Simulation summary

| Compound | Space group | Functional | Result |
|---|---|---|---|
| YTiO3F | C2/m, No. 12 | hybrid DFT (HSE06) | theoretical smallest direct band-gap energy E_g,dir 5.34 eV; bandgap calculated with spin–orbit coupling (SOC) 5.27 eV |
| SrSe2O5 | P-1, No. 2 | hybrid DFT (HSE06) | theoretical smallest direct band-gap energy E_g,dir 4.78 eV; bandgap calculated with spin–orbit coupling (SOC) 4.73 eV |
| rubidium americium chloride Rb2AmCl6 | I4/m, No. 87 | hybrid DFT (HSE06) | theoretical smallest direct band-gap energy E_g,dir 1.84 eV |
| potassium bismuth gold chloride K2BiAuCl6 | P1, No. 1 | r2SCAN+rVV10 | theoretical smallest direct band-gap energy E_g,dir 3.70 eV; bandgap calculated with spin–orbit coupling (SOC) 2.78 eV |